Calculated properties

Within r2SCAN+rVV10, KNaAuP (P21/m) is found to have a magnitude of e²qQ/h at the Na site of 1.62 MHz, a maximum sodium nuclear quadrupole resonance (NQR) frequency of 0.818 MHz, an electric field gradient (EFG) Vzz at phosphorus nuclei of -3.46 ×10²¹ V/m² and a η of the EFG at P of 0.08.
the Rh-Pt compound RhPt8 (I4/mmm, no. 139) was studied in r²SCAN (remark: metallic, and in good metals electrons carry most of the heat), where its bulk-to-shear modulus ratio equals 3.20, its speed of sound (longitudinal) equals 4.24 km/s, its speed of sound (transverse waves) equals 1.99 km/s, its average sound velocity equals 2.24 km/s, its Debye temperature θD equals 269 K and its lower limit of lattice thermal conductivity equals 0.74 W/m·K.